Calculated properties

diffusion of the pair of substitutional Sn and a vacancy on Ni sites along the Σ3 (111)[1-10] symmetric tilt grain boundary in CsCl-type NiAl / RPBE (remark: not checked against measurements; a path might leave an antisite behind; a lower path may exist) / migration energy barrier in the [1-10] direction: 2.53 eV / migration energy barrier in the [11-2] direction: 2.53 eV
t-ZrO2:Ca (P42/nmc) with 6.25% Ca on the cation sublattice and 3.12% charge-compensating V_O on the O sublattice, in-plane cell vectors of the polar phase's (001) plane scaled by 0% biaxial strain, own orientation of lowest energy, one special quasi-random Zr30Ca2O62 cell / r²SCAN (remark: not checked against measurements; the tetragonal cell is distorted, and is tetragonal only on average) / direction-averaged optical permittivity: 4.93